Computed values

Q: What does rev-vdW-DF2 give for the band of the antisymmetric C-H stretch of CH3 bonded to Si (6 modes per cell) at the reacting site after the step O-H* + SiMe3(NMe2) → O-SiMe3* + HNMe2 on (-111) facet of monoclinic HfO2 hydroxylated to 2.3 terminal and 2.3 bridging OH sites per nm² (A_cell = 1.3 nm²) (remark: such values missed their lab check in r2SCAN+rVV10; the product may have lower forms)?
A: The mean harmonic wavenumber weighted by IR intensity is 3007 cm^-1.

Q: What does r2SCAN+rVV10 give for the band of the Si-P stretch of PH2 bonded to Si (mixed with the motion of the slab's own bonds; one mode per cell) at the reacting site after the step PH3(g) → PH2* + H* (at the two atoms of one dimer (bare Si and bare Si)) on (2×1) reconstruction of clean Si(001) (A_cell = 2.4 nm²) (remark: the product may have lower forms)?
A: The harmonic frequency is 465 cm^-1.

Task: estimate the RPBE at r2SCAN's lattice result for the C_Si–H_i pair in alpha-quartz SiO2 (charge +1, C1 symmetry, local vibrational mode: the 3rd highest of 6) (remark: its lab check passed, but had no case like this).
Answer: harmonic vibrational frequency 1450 cm^-1

Q: What does HSE06 at r2SCAN's lattice give for the Al_Si–C_Si pair in beta-Si3N4 (charge 0, C1 symmetry, local vibrational mode: the 3rd highest of 3, mostly of atoms other than the defect's C, in a phonon gap) (remark: its lab check passed, but had no case like this; may lie within the host's longitudinal optical band)?
A: The harmonic vibrational frequency is 766 cm^-1.

Task: estimate the GGA-PBEsol result for the band of the symmetric Mo-F stretch of F bonded to Mo (mixed with the bend of OH bonded to two Al; one mode per cell) at the reacting site after the step O-H* + O-MoF5* → (O)2MoF4* + HF (earlier: MoF6 binds at O-H and loses F as HF) on hydroxylated α-Al2O3(0001), with 15.3 bridging OH per nm² (1.4 nm² cell) (remark: such values missed their lab check in r2SCAN+rVV10; the product may have lower forms; less sure, as it couples to atoms that were held).
Answer: harmonic frequency 605 cm^-1

Q: What does ωB97X-D3(BJ) give for gaseous LuCl2⁻ (singlet, anion of: lutetium dichloride)?
A: The ω_harm (mode 1 of 3, numbered by increasing wavenumber) is 10 cm^-1, the ω_harm (mode 2 of 3, numbered by increasing wavenumber) is 275 cm^-1 and the ω_harm (mode 3 of 3, numbered by increasing wavenumber) is 293 cm^-1.

Task: estimate the r2SCAN+rVV10 result for the band of the scissor of CH2 bonded to C and N (mixed with the antisymmetric deformation of CH3 bonded to C; 3 modes per cell) at the reacting site after the step Ge-H* + Hf(NEtMe)4 → Ge-Hf(NEtMe)3* + HNEtMe on Ge(100)-(2×1):H with one H bonded to each Ge of every dimer (A_cell = 1.3 nm²) (remark: the product may have lower forms).
Answer: mean harmonic wavenumber weighted by IR intensity 1487 cm^-1 and ν̃_harm with H replaced by ²H 1081 cm^-1

Task: estimate the GGA-PBEsol result for the band of the Si-H stretch of SiH bonded to three C (one mode per cell) at the reacting site before the step SiH2(g) + H* → SiH3* (at a surface Si atom at a step's edge; with very narrow terraces) on hydrogen-covered (000-1) face of 4H-SiC with bilayer-height steps (A_cell = 2.6 nm²).
Answer: harmonic frequency 2061 cm^-1